Li3Mn2US6 (C2/m) was studied in r²SCAN, where its electron occupation of the 3d subshell per manganese atom equals 5.3, its occupied Mn 3d band centre relative to the VBM equals -2.75 eV, its electron occupation of the 6d subshell per uranium atom equals 2.7, its electron occupation of the 5f subshell per uranium atom equals 2.9, its occupied U 5f band centre relative to the VBM equals -1.19 eV and its electron occupation of the 3p subshell per sulfur atom equals 4.8.

intermetallic La8Ag2Au (#12) was studied in r²SCAN, where its absorption cross section per unit volume of a small sphere in water from 400 to 700 nm equals 20 μm²/μm³ and its absorption cross section per unit volume of a small sphere in water from 700 to 1350 nm equals 3.9 μm²/μm³.